Computed values

ordered CuGa₀.₅Al₁.₅ (space group P-4m2, No. 115) / r2SCAN / lattice constant a: 4.055 Å / lattice constant c: 5.714 Å
Mg₃Nb₂O₈ (space group C2/m, No. 12), S incorporated on the O sublattice (SO) (next to 1 Nb), sublattice concentration 1/16 / PBEsol / lattice constant a: 10.49 Å / lattice constant b: 6.087 Å / lattice constant c: 5.178 Å / mean distance from the doped site to its nearest neighbour: 2.398 Å / change in volume per atom: 0.458 %
magnesium metasilicate ilmenite, As incorporated on the Mg sublattice (AsMg), sublattice concentration 1/8 / r2SCAN / lattice constant a: 4.741 Å / lattice constant c: 13.99 Å / mean distance from the doped site to its 6 nearest neighbours: 2.245 Å / change in volume per atom: 3.579 %
LaRuGeSi₂ (space group I4mm, No. 107) / r2SCAN / lattice constant a: 4.293 Å / lattice constant c: 10.15 Å
Ba₃SrAg (space group Pm-3m, No. 221), Pd incorporated on the Ag sublattice (PdAg), 14.3% Pd substitution / r2SCAN / lattice constant a: 6.575 Å / mean distance from the doped site to its 6 nearest neighbours: 3.171 Å / change in volume per atom: -1.370 %
Zr₃O (space group R-3c, No. 167), Bi incorporated on the Zr sublattice (BiZr), sublattice concentration 1/24 / r2SCAN / lattice constant a: 5.660 Å / lattice constant c: 15.59 Å / mean distance from the doped site to its 2 nearest neighbours: 2.749 Å / change in volume per atom: 0.769 %
Y₃Sc₃In₂N₈ (space group R-3m, No. 166), O incorporated on the N sublattice (ON) (site 3 of 4), sublattice concentration 1/24 / r2SCAN / lattice constant a: 3.328 Å / lattice constant c: 64.45 Å / mean distance from the doped site to its 6 nearest neighbours: 2.379 Å / change in volume per atom: -0.112 %
RhCoCuAl₃ (space group C2, No. 5), Au incorporated on the Rh sublattice (AuRh), sublattice concentration 1/4 / r2SCAN / lattice constant a: 4.195 Å / lattice constant b: 12.62 Å / lattice constant c: 2.886 Å / mean distance from the doped site to its 14 nearest neighbours: 2.764 Å / change in volume per atom: 1.762 %
Mg₂SiO₄ (magnesium orthosilicate) (space group P-3m1, No. 164), As incorporated on the Si sublattice (AsSi), sublattice concentration 1/6 / r2SCAN / lattice constant a: 5.948 Å / lattice constant c: 4.846 Å / mean distance from the doped site to its 4 nearest neighbours: 1.843 Å / change in volume per atom: 1.751 %
BaPd₅ (space group P6/mmm, No. 191), La incorporated on the Ba sublattice (LaBa), sublattice concentration 1/6 / r2SCAN / lattice constant a: 5.505 Å / lattice constant c: 4.385 Å / mean distance from the doped site to its 18 nearest neighbours: 3.353 Å / change in volume per atom: -0.732 %
Ni12AlSi3 (space group P4/mmm), Pt substituting for Ni (site 3 of 5), 8.33% Pt / r2SCAN / lattice constant a: 3.518 Å / lattice constant c: 14.11 Å / mean distance from the doped site to its 12 nearest neighbours: 2.555 Å / change in volume per atom: 3.647 %
AgCoF4 (space group P2/m), Rh substituting for Co, 1 in 4 / PBEsol / lattice constant a: 5.161 Å / lattice constant b: 3.123 Å / lattice constant c: 5.094 Å / mean distance from the doped site to its 6 nearest neighbours: 1.973 Å / change in volume per atom: 1.232 %